1. thermal ALD of CoSi2 on Si-terminated CoSi2(111) from Co(iPr-dad)2, then Si2H6, doses: 10 Pa for 2 s then 100 Pa for 10 s, with 5 s purges, iPr-dad: 1,4-diisopropyl-1,4-diazabutadiene: a mean-field microkinetic model on rev-vdW-DF2 (worse than guessing on published processes) (remark: this model missed its lab check; growth from the precursor alone may be false; the model has no sink for the precursor's carbon, so any that stays limits growth; no growth of CoSi2, with solid Si3N4 favoured; that may be false, as this functional puts deposition too far uphill) net areal density of Co atoms added per cycle at 200 °C 0.00 atoms/nm², net areal density of Si atoms added per cycle at 200 °C 0.00 atoms/nm², net areal density of Co atoms added per cycle at 300 °C 0.00 atoms/nm², net areal density of Si atoms added per cycle at 300 °C 0.00 atoms/nm², net areal density of Co atoms added per cycle at 400 °C 0.00 atoms/nm², net areal density of Si atoms added per cycle at 400 °C 0.00 atoms/nm²
2. thermally driven ALD of CoSi on cobalt/silicon-terminated CoSi(100), dosing the diazadiene complex [Co(iPr-dad)2] and then SiH2Cl2, doses: 10 Pa for 2 s then 100 Pa for 10 s, with 5 s purges, iPr-dad: 1,4-diisopropyl-1,4-diazabutadiene: a mean-field microkinetic model on optB88-vdW//rev-vdW-DF2 (worse than guessing on published processes) (remark: this model missed its lab check; growth from the precursor alone may be false; the model has no sink for the precursor's carbon, so any that stays limits growth; some by-products' volatility is assumed; self-limited growth, off the film's composition, with solid C favoured) net areal density of Co atoms added per cycle at 400 °C 0.77 atoms/nm², net areal density of Si atoms added per cycle at 400 °C 1.5 atoms/nm²